First-principles data

galena (PbS) (Fm-3m), interstitial Fe by r²SCAN+rVV10 with HSE06 band edges (remark: a lower state may be missing; a charge may not be stable; a further charge may be stable; this method missed its lab check) => highest stable charge 3 e
zinc blende gallium arsenide (F4̄3m, #216), Au dopant on a Ga site (AuGa), charge +1, spin 3/2, about C3v symmetry, nucleus: As with 4 Ga at 2.45 to 2.46 Å, 6.17 Å from the atom with the most spin, mean of 3 alike by DFT-HSE06 (remark: the ground state is unsure) => quadrupole coupling eQVzz/h of ⁷⁵As 11.4 MHz, field-gradient asymmetry η 0.55, net spin on the atom (in its Voronoi cell) 0.039 electrons, net s spin on the atom (in its PAW sphere) 0.002 electrons, net p spin on the atom (in its PAW sphere) 0.022 electrons
a Ge dangling bond (backed by two Ge and one O) near the interface of SiO2 on Ge(001), 0.6 Å into the Ge from interface 1, total charge 0, reaction: Ge• + H2 → Ge-H + H by RPBE (remark: one path at one site in one model; not checked against measurements) => reaction energy from separated reactants to separated products 1.74 eV
amorphous In-Ga-Zn oxide (In:Ga:Zn = 1:1:4), O atom (bonded to 1 In, 1 Ga and 2 Zn; 3.16 Å from the defect) at an O vacancy with one H 2.1 Å away (charge -1; as H on metal; the missing O was bonded to 1 Ga and 2 Zn; the metals nearest to the vacant site are Ga at 1.5 Å, Zn at 1.6 Å, Zn at 1.9 Å, Ga at 3.3 Å and Zn at 3.4 Å) by HSE06 on r²SCAN geometries (remark: such values missed their lab check; a learned potential made the glass; it may ionize in a larger cell; metals trap two of the electrons, and in HSE06 such forms are almost never as stable as charge +1) => quadrupole coupling C_Q of ¹⁷O -2.42 MHz
2H-MoTe2 (P63/mmc) with Ta on 12.5% of the Mo sites (1.6×10²¹ cm⁻³), bulk layered crystal, periodic array of neutral dopants, at the undoped r2SCAN+rVV10 lattice, no spin-orbit coupling by LAK on r²SCAN+rVV10 geometries (remark: not checked against measurements) => spin splitting of the conduction band edge (minority minus majority) 0.023 eV
amorphous In-Zn oxide (In:Zn = 5:1), In atom (bonded to 6 O; 2.55 Å from the defect) at interstitial H (charge +1; as a hydroxyl; nearest metals In at 2.4 Å, In at 2.6 Å, Zn at 2.8 Å, In at 2.8 Å and In at 2.8 Å) by HSE06 on r²SCAN geometries (remark: such values missed their lab check, which had only other elements; a learned potential made the glass; the sign means little, as η is near 1) => quadrupole coupling C_Q of ¹¹⁵In -316 MHz
Ca at the Σ5 symmetric tilt grain boundary with [001] tilt axis and (210) GB plane in bcc Mo, areal solute density 1/0.89 nm⁻² by DFT-PBEsol (remark: the same calculation in r2SCAN missed its lab check) => segregation energy from a substitutional site in bulk Mo (negative if bound) (most stable site) -1.29 eV
pre-reactive complex of the abstraction AlH(CH₃)₂ + O → AlH(CH₂)(CH₃) + OH in the gas phase, S = 1 by ωB97M-V//ωB97X-D3(BJ) (remark: not checked against measurements) => enthalpy at 298 K relative to the separated reactants -156.2 kJ/mol
amorphous gallium zinc oxide with an atomic Ga:Zn ratio of 2:1, Ga atom (with a share of the trapped electrons; neighbours O at 1.88, 1.91 and 2.04 Å; nearest metal Zn at 2.37 Å; 5.64 Å from the defect) at interstitial H (charge -1; as a hydroxyl; nearest metals Ga at 2.4 Å, Ga at 2.4 Å, Ga at 2.6 Å, Ga at 2.9 Å and Ga at 3.0 Å) by DFT-r2SCAN (remark: not checked against measurements; a learned potential made the glass; metals trap two of the electrons; includes a lasting rearrangement of the glass; without the cell's charged background, about 0.2 eV higher per unit of positive charge; with the core hole its sign may differ) => initial-state Ga 1s binding-energy shift (relative to its element's mean in the defect-free film) -0.25 eV, initial-state Ga 1s binding-energy shift (relative to the same atom without the defect) -0.39 eV
H:Si(001)-2×1, reaction GeH3SiH3(g) + H* → SiH3* + GeH4(g) (exchange with a surface group; the molecule's Si atom gives one of its own H atoms to the leaving group, and takes the surface's) at a surface Si atom, calculated in a cell of 2.36 square nanometers by HSE06-D3(BJ)//r²SCAN+rVV10 (remark: not checked against measurements; a lower path may exist) => activation barrier (from the adsorbed state) 2.09 eV, transition-state energy (relative to the separated reactants) 1.56 eV, reverse barrier (from the adsorbed products) 2.03 eV, overall barrier (largest rise from any state to a later one, desorption included) 2.09 eV
zinc blende gallium phosphide (F4̄3m, #216), Cd-Si pair (CdGa–SiGa), charge 0, Cs symmetry, local vibrational mode: the 3rd highest of 3 by DFT-r2SCAN => harmonic wavenumber 446 cm-1, harmonic wavenumber (64-site cell, one k-point) 448 cm-1, harmonic wavenumber (³⁰Si in place of ²⁸Si at the defect's Si) 438 cm-1
Cl/Ge(100)-(2×1) (two Cl per dimer, one on each atom), recoil ejection of Ge from the surface, Ge given 10.42 eV along the outward surface normal, 4 Ge-Ge bonds to the rest of the surface, Δz = 3.28 Å below the highest atom, 1.28 nm² cell, 0 K, single run by r²SCAN molecular dynamics => gain in potential energy (at 9.99 fs) 1.20 eV, gain in potential energy (at 21.59 fs) 3.18 eV, gain in potential energy (at 34.85 fs) 3.88 eV, gain in potential energy (at 49.47 fs) 4.62 eV, gain in potential energy (at 65.48 fs) 5.10 eV, gain in potential energy (at 82.36 fs) 5.41 eV